1. partially Cl-substituted H–Si(111), one H per top Si atom before 5.2 H→Cl exchanges per nm², one impact of a neutral 50 eV Ar atom, normal incidence, aimed 0.1 Å from the highest Si atom, on a line passing 0.10 Å from an H 1.5 Å above the top and 0.10 Å from an Si at the top, slab at 0 K: r²SCAN+rVV10 on r²SCAN geometries (remark: not checked against measurements; one trajectory, not a mean) lasting energy change (of the relaxed slab and whatever left it, at rest, over the untouched slab and the free projectile) 9.98 eV
2. fluorinated monoclinic HfO2(-111), with 18.3 F per nm², after adding 3.1 HF per nm², one impact of a neutral 25 eV Ar atom, normal incidence, aimed 0.1 Å from the highest Hf atom, on a line passing 0.82 Å from an F 1.7 Å above the top and 0.10 Å from an Hf at the top, slab at 0 K: PBEsol on r²SCAN geometries (remark: not checked against measurements; a longer run might end differently; one trajectory, not a mean) lasting energy change (of the relaxed slab and whatever left it, at rest, over the untouched slab and the free projectile) 1.42 eV